Compound	Space group	System	Functional	Remark	Result
α-gallium sesquioxide	-	selenium dopant on an oxygen site	r2SCAN with HSE06 band edges	a further charge may be stable	highest stable charge state 6 e; lowest stable net charge 0.00 e
MgZn3Se4	P-43m	In on Mg's site, an ordered alloy	HSE06 hybrid DFT	a further charge may be stable; this method missed its lab check	highest stable charge state 1 e; lowest stable net charge 0.00 e
Mg1 Se8 Zn7	F-43m	phosphorus dopant on a selenium site, an ordered alloy, on the 16e site with 3 Zn + 1 Mg neighbours at a mean 2.47 Å	DD-RSH-CAM	a charge may not be stable; a lower state may be missing; a further charge may be stable; this method missed its lab check	highest stable charge state 1 e
Al4 As1 Sb3	P-43m	hydrogen dopant on an antimony site, an ordered alloy	r2SCAN+rVV10 with HSE06 band edges	-	highest stable charge state 2 e
Mg1 O2 Zn1	Pmc2_1	lithium dopant on a zinc site, an ordered alloy	r2SCAN with HSE06 band edges	a further charge may be stable; this method missed its lab check	highest stable charge state 0.00 e; lowest stable net charge -1 e
Ge4SeS3	P-1	interstitial C, an ordered alloy	r2SCAN+rVV10 with HSE06 band edges	a lower state may be missing; a charge may not be stable	highest stable charge state 2 e
Al1 As8 Ga7	F-43m	platinum interstitial defect, an ordered alloy	DD-RSH-CAM	a lower state may be missing; a further charge may be stable; a charge may not be stable; this method missed its lab check	highest stable charge state 1 e
Mg1 Se2 Zn1	P-4m2	gallium dopant on a magnesium site, an ordered alloy	r2SCAN+rVV10 with HSE06 band edges	a further charge may be stable; this method missed its lab check	highest stable charge state 1 e; lowest stable net charge 0.00 e